{"compound": "RuCp2 adsorbed on a free sheet of graphene", "system": "coverage 0.77 per nm², intact", "method": "r2SCAN+rVV10", "shortest nonbonded distance from adsorbate H to surface C [Å]": 2.79}